According to r2SCAN meta-GGA, a neutral arsenic vacancy defect (site 2 of 7) in In4Ga3As7 in P1, No. 1 (28-atom cell) (remark: doubtful) has a net spin magnetisation per cell of 0.333 Bohr magnetons and a maximum spin magnetic moment on a single atom of 0.058 Bohr magnetons.
According to r2SCAN meta-GGA, the (110) face of V2RhPd2 in I4/mmm, No. 139 (5.7 Å film) has a density of states N(E) averaged over approximately EF ± 0.2 eV of 1.126 states/eV per atom.
According to r2SCAN meta-GGA, the (10-10) surface of Nb2Ru in P-3m1 (15.6 Å film) has a density of states N(E) averaged over approximately EF ± 0.2 eV of 0.666 states/eV per atom.
At the HSE06 hybrid DFT level, a selenium atom occupying a tellurium lattice site (site 2 of 2) in Y3SnTe2 in C2/c, No. 15 (1 in 12) shows a substitution energy E_sub of -0.64 eV.
At the rVV10 level, a gadolinium atom occupying a vanadium lattice site (9-fold site) in β-V2O5 (1 in 8) (remark: doubtful) shows a substitution energy E_sub of -0.33 eV.
According to EV93, Ba2AuN in R-3m, No. 166 has an electron band mass of 0.30 mₑ.
According to r2SCAN meta-GGA, a neutral germanium vacancy defect in Ti5Ge3O in P6_3/mcm, No. 193 (36-atom cell, from the pure elements) has an E_form of 3.39 eV.
At the DFT (PBEsol) level, a nickel atom occupying a gold lattice site in Sc3PtAu2In3 in P31m, No. 157 (1 in 6) shows a density of states N(E) averaged over approximately EF ± 0.4 eV of 0.513 states/eV per atom.
At the r2SCAN meta-GGA level, a tin atom occupying a bismuth lattice site in a sheet of CuZnBi (1 in 8) (remark: doubtful) shows a WF of 4.03 eV.
At the SOGGA level, RhCoHgGa in F-43m shows a magnetic moment per atom of 0.05 Bohr magnetons per atom.
At the r²SCAN+D3(BJ)-ATM level, an arsenic atom occupying a selenium lattice site (site 3 of 4) in RbSb2Se4 in P-1, No. 2 (1 in 24) shows a substitution energy E_sub of 1.72 eV.
At the r2SCAN meta-GGA level, the (10-10) face of Sc3IrGa2Al3 in P-62m, No. 189 (5.7 Å film) shows a surface energy of 1.76 J m-2.
At the DFT-LDA level, the (11-20) surface of Ru7Co in P-6m2 (5.4 Å film) shows a magnetic moment per atom of 0.17 Bohr magnetons per atom.
At the DFT (PBEsol) level, the (0001) surface of Mg3Bi2 in R-3c (11.5 Å film) shows a surface energy of 0.39 J m-2.
According to DFT (PBEsol), a neutral oxygen vacancy defect (next to 2 Cr and 4 Mg) in Mg6VCrO8 in P4/mmm, No. 123 (32-atom cell) has a density of states N(E) averaged over approximately EF ± 0.4 eV of 0.104 states/eV per atom, an electron spin polarization in an energy window around EF of 7.98 %, a net spin magnetisation per cell of 2 Bohr magnetons and a maximum spin magnetic moment on a single atom of 3.185 Bohr magnetons.
According to HSE06 hybrid DFT, a (010) thin film of Ni5Al (about 11 Å thick ({110} on the underlying cubic axes), with Co for the outermost Ni) has a density of states N(E) averaged over approximately EF ± 0.2 eV of 0.284 states/eV per atom, an electron spin polarization in an energy window around EF of -28.26 % and a maximum spin magnetic moment on a single atom of 2.004 Bohr magnetons.